When an added F atom (bonded to 1 Si at 1.68 Å; 1.1 Å into the amorphous SiO2 from the Si0.75Ge0.25/SiO2 interface at the channel's upper face) at an O vacancy with added F (charge -1; 0.6 Å into the amorphous SiO2 from the Si0.75Ge0.25/SiO2 interface at the channel's upper face) in a stack of HfO2/SiO2 on Si0.75Ge0.25(001) strained to Si is calculated with r²SCAN ΔSCF on HSE06 geometries (remark: atoms' shifts narrowly missed their lab check; one small model of the interface; the alloy is an ordered stand-in), the F 1s core-level energy below the Si0.75Ge0.25 valence band maximum, with one-point calibration to experiment is 684.07 eV.

When an F atom (bonded to C; F-C 1.32 Å; one of 2 alike) of intact adsorbed hexafluoroacetylacetone (enol) on clean monoclinic HfO2(001) slab (areal coverage of 0.95 per square nanometer) is calculated with PBEsol ΔSCF on r²SCAN+rVV10 geometries (remark: its lab check passed, but had no case like this; the surface is metastable, as it has a lower form; at best metastable, as a reacted form is lower; a bond of the surface opens), the F 1s binding energy (referenced to the vacuum level of the adsorbate-free surface, calibrated to one measured line) is 694.21 eV.

We ran r²SCAN ΔSCF on r²SCAN+rVV10 geometries on an F atom (bonded to Si) of intact adsorbed SiF2 on pristine Mo(110) (areal coverage of 0.89 per square nanometer) (remark: its lab check passed, but had no case like this) and found that its F 1s BE (vs. EF, one-point calibration to experiment) is 685.41 eV.

When an F atom (no bond to the surface; accepting 2 H bonds from N) of reacted ClF3 (split into ClF2 (with no bond to the surface) and F (on H)) on AlN(0001) surface with 3/4 of the topmost Al atoms terminated by NH2 and the remaining 1/4 by NH3 (areal coverage of 1.00 per square nanometer) is calculated with r²SCAN ΔSCF on r²SCAN+rVV10 geometries (remark: its lab check passed, but had no case like this; the slab has an unscreened polarization field; the slab's own field lowers the top's lines by roughly 0.55 eV against the substrate's; other products may be lower), the F 1s binding energy (referenced to the vacuum level of the adsorbate-free surface, calibrated to one measured line) is 686.81 eV.

We ran PBEsol ΔSCF on HSE06 geometries on an added F atom (bonded to 1 Si at 1.68 Å, 1 Hf at 2.35 Å and 1 Zr at 2.37 Å; 0.2 Å into the orthorhombic Hf0.5Zr0.5O2 from the interface) at an O vacancy with added 2 F (charge +2; 0.3 Å into the orthorhombic Hf0.5Zr0.5O2 from the interface) in a stack of orthorhombic Hf0.5Zr0.5O2(100) film on an amorphous SiO2 substrate (remark: atoms' shifts narrowly missed their lab check; one small model of the interface; the alloy is an ordered stand-in; the defect has rebonded away from its first site) and found that its core-level F 1s binding energy (from the valence band maximum of orthorhombic Hf0.5Zr0.5O2, calibrated to one measured line) is 686.21 eV.

When an F atom (bonded to Ge of the surface) of reacted SF6 (split into F3S (on Ge), F (on Ge) and 2 × F (on Si)) on buckled-dimer Si0.5Ge0.5(100)p(2×2) surface without adsorbates (areal coverage of 0.82 per square nanometer) is calculated with HSE06 ΔSCF on r²SCAN+rVV10 geometries (remark: its lab check passed, but had no case like this; one random arrangement of the alloy; other products may be lower), the F 1s binding energy (referenced to the vacuum level of the adsorbate-free surface, calibrated to one measured line) is 688.81 eV.

When an F atom (bonded to Si; one of 2 alike) of intact adsorbed SiF4 on hydroxylated (001) face of anatase-phase TiO2 bearing 4.7 terminal OH groups per square nanometer (areal coverage of 0.78 per square nanometer) is calculated with r²SCAN ΔSCF on r²SCAN+rVV10 geometries (remark: its lab check passed, but had no case like this; the real surface's full reconstruction is left out), the F 1s binding energy (referenced to the vacuum level of the adsorbate-free surface, calibrated to one measured line) is 692.12 eV.

We ran r²SCAN ΔSCF on r²SCAN+rVV10 geometries on a surface F atom (bonded to Si, and to Ta of the adsorbate; level with the adsorbate-free surface's top heavy atom) beside intact adsorbed TaCl5 on β-Si3N4(0001) with 6.0 F and 6.0 NH per nm² (areal coverage of 0.67 per square nanometer) (remark: its lab check passed, but had no case like this) and found that its F 1s binding energy (referenced to the vacuum level of the adsorbate-free surface, calibrated to one measured line) is 692.51 eV.

When an F atom (bonded to Ga of the surface) of reacted XeF2 (split into Xe (with no bond to the surface), F (on Ga) and F (on As)) on clean GaAs(110) surface (areal coverage of 0.74 per square nanometer) is calculated with r²SCAN ΔSCF on r²SCAN+rVV10 geometries (remark: its lab check passed, but had no case like this; other products may be lower), the F 1s binding energy (referenced to the vacuum level of the adsorbate-free surface, calibrated to one measured line) is 688.18 eV.

We ran r²SCAN ΔSCF on r²SCAN+rVV10 geometries on an F atom (bonded to Si; F-Si 1.63 Å) of intact adsorbed SiF4 on clean monoclinic ZrO2(-111) slab (areal coverage of 0.75 per square nanometer) (remark: its lab check passed, but had no case like this; at best metastable, as a reacted form is lower) and found that its F 1s binding energy (referenced to the vacuum level of the adsorbate-free surface, calibrated to one measured line) is 690.50 eV.

We ran PBEsol ΔSCF on r²SCAN+rVV10 geometries on an F atom (bonded to B, and to Ga of the surface) of intact adsorbed BF3 on clean GaN(10-10) surface (areal coverage of 1.01 per square nanometer) (remark: its lab check passed, but had no case like this; partly dissociated, with a bond stretched by over 18%) and found that its F 1s binding energy (referenced to the vacuum level of the adsorbate-free surface, calibrated to one measured line) is 690.77 eV.